Simulation summary

According to PBEsol, TiRu6Rh in Fm-3m has a mean atomic volume of 13.6 A^3/atom.

According to PET-OMAD-S (machine-learned potential), CaZn4S5 in I-4m2 has a mean atomic volume of 21.1 A^3/atom.

At the PBEsol level, YScAuAg in F-43m shows a heat of formation of -0.58 eV/atom.

At the PBEsol level, Pd3NiSi8 in Pm-3m shows a Γ-point frequency of the computational cell's topmost phonon branch of 375.2 cm⁻¹.

At the HSE06 level, Ti5NbC6 in P-3m1 (remark: doubtful: it includes the strain energy of another functional's geometry) shows a heat of formation of -0.98 eV/atom.

At the r²SCAN level, PdNb2 in I4/mcm shows an a-axis lattice constant of 6.373 Å, a unit-cell edge length c of 5.152 Å, a crystal density of 9.276 g/cm^3 and an average nearest-neighbor distance of 2.665 Å.

At the PBEsol level, cesium azide in P4/mmm shows a lowest zone-centre optic mode frequency (negative when imaginary) of 92.22 cm⁻¹, a mean electronic dielectric constant ε_∞ of 2.719, a direction-averaged n(0) of 1.649 and an optical anisotropy Δn (n_e − n_o) of 0.402.

According to OFR2, sodium ozonide in P2_1 (uniaxially strained by +1% along [001], zero transverse strain) has a calculated electronic band gap of 0.00 eV.

According to WC, ZnAuCe2Si2 in P-6m2 has a net magnetic moment μ of 0.22 μB per atom.

According to AM05, Co2MnNiB2 in Fmm2 has a net magnetic moment μ of 0.85 μB per atom.

According to MACE-MPA-0 (machine-learned potential), InAl6P7 in Imm2 (remark: without LO-TO splitting) has a highest Γ-point phonon frequency of 449 cm⁻¹.

At the AM05 level, Li3AsO4 in I-42m shows a calculated electronic band gap of 4.07 eV.

At the MS-PBEl level, CaZrP2O8 in P-3m1 shows a mean atomic volume of 13.7 A^3/atom.

At the PBEsol level, AlNiPdHf in P6_3mc shows a heat of formation of -0.72 eV/atom.

At the PBEsol level, Zr3MgN4 in I4/mmm shows a B_0 of 243 GPa.

At the PET-OMat-S (machine-learned potential) level, AgSbSe in C2/m shows a B_0 of 29 GPa.

According to HISS+SOC, BiBa4AsO8 in Cmmm (-0.75% [100] uniaxial strain) has a calculated lowest direct bandgap of 3.635 eV, an E_strained − E_unstrained of 0.402 meV atom⁻¹ and a uniaxial stress σ (positive in tension) of -1.056 GPa.

According to r²SCAN, Ba4H4At3I in I4mm has a heat of formation of -1.47 eV/atom.

At the r²SCAN level, Ca2ZnGa in Fm-3m (on the lattice of Ca2AuGa) (remark: without LO-TO splitting) shows a highest Γ-point phonon frequency of 201 cm⁻¹.

According to LAK, CuIrAg4 in I422 has a mean density of states in a window of roughly ±0.2 eV centred on E_F of 0.390 states/eV per atom.

At the PBEsol level, GaAu3La2 in Pmm2 (remark: without LO-TO splitting) shows a highest Γ-point phonon frequency of 198 cm⁻¹.

According to HISS+SOC, Ga2Ni2ScLa in P-3m1 has a mean atomic volume of 18.3 A^3/atom.

At the r²SCAN level, tantalum pentoxide in Cmmm (sheared by +1.5% between the [001] and [100] axes) shows an E_strained − E_unstrained of 0.654 meV atom⁻¹ and a shearing stress (τ) of 1.014 GPa.

At the r2SCAN+D3(BJ)-ATM+SOC level, Ga2Ir2YMg in P-3m1 ((0001)-plane biaxial strain: +2%) shows a mean density of states in a window of roughly ±0.2 eV centred on E_F of 0.255 states/eV per atom, an E_strained − E_unstrained of 12.43 meV atom⁻¹ and an average in-plane stress (tensile positive) of 5.199 GPa.

At the v2-sregTM level, InLa2Si in P4/mmm (keeping the La2InGa lattice) (remark: doubtful) shows a ⟨v_F⟩ of 2.819 10⁵ m/s.

According to B1WC, Mg7BaO8 in P-6m2 has a calculated electronic band gap of 3.06 eV.

At the HSE06 level, Al6Ga2Ru in P-62m shows a mean atomic volume of 16.0 A^3/atom.

At the r²SCAN level, MoTl6O12 in R-3 shows a mean atomic volume of 13.6 A^3/atom.

At the PBEsol level, SrCaPt2Cd in Imm2 (remark: without LO-TO splitting) shows a highest Γ-point phonon frequency of 181 cm⁻¹.

According to PBEsol, K2GeCl6 in I4/m (remark: without LO-TO splitting) has a highest Γ-point phonon frequency of 306 cm⁻¹.

At the PET-OMat-S (machine-learned potential) level, InSc2Te2S2 in C2/m shows a Voigt–Reuss–Hill shear modulus of 13.05 GPa, a VRH Young's modulus of 33.42 GPa, a Γ-point frequency of the computational cell's topmost phonon branch of 300.4 cm⁻¹, a Voigt-Reuss-Hill Poisson ratio ν_VRH of 0.281, a longitudinal wave velocity of the polycrystalline aggregate of 3.105 km s⁻¹ and a polycrystalline shear wave velocity of 1.715 km s⁻¹.

According to PBEsol, BaNiCu2 in R-3m has a resistivity ρ at 300 K of 12.0 μΩ·cm.